Ni2Mo3O8 in P63mc was studied in r2SCAN+U, where its shear modulus of elasticity equals 62.0 GPa, its Young modulus equals 168 GPa, its Poisson's ratio equals 0.35, its D_calc equals 6.23 g cm⁻³, its bulk modulus (K) equals 188 GPa and its AU equals 2.4. Ba3 Ge1 O5 in P4/ncc, no. 130 was studied in HSE06, where its calculated band gap equals 4.68 eV. Within r2SCAN, Br1 Cs1 F6 in R-3, no. 148 is found to have an E_form of -1.59 eV/atom. Ba2 Hf1 Te4 in P2₁/m, no. 11 was studied in r2SCAN+rVV10, where its tellurium 5p band centre (filled states only, valence band top at zero) equals -1.59 eV. Within r2SCAN, Hf1 Pt1 Rh1 Sc1 in F-43m, no. 216 is found to have a free-carrier plasma energy without interband screening of 6.65 eV, a ħω of the lowest plasmon of 2.33 eV, a width of the transparent window on the high-energy side of the plasmon of 0.00 eV, a −ε1/ε2 at 633 nm of 1.3, a solar energy absorption of an opaque layer of 37 % and a luminous transmittance T_lum for a 10 nm thin film of 63 %. Within r2SCAN, Au1 Ca1 Mg1 in P4/nmm, no. 129 is found to have a V/N of 23.9 A^3/atom. Experiment gives AlF3 (R-3c) a band gap of 11.0 eV (approximate value). Within HSE06, kappa-AlF₃ is found to have a calculated band gap of 10.10 eV. C11H14BCoF4 in Cc was studied in r2SCAN+rVV10, where its avg. Bader charge (Co) equals 0.80 e, its avg. Bader charge (B) equals 2.52 e, its avg. Bader charge (C) equals -0.12 e, its avg. Bader charge (H) equals 0.10 e and its avg. Bader charge (F) equals -0.87 e.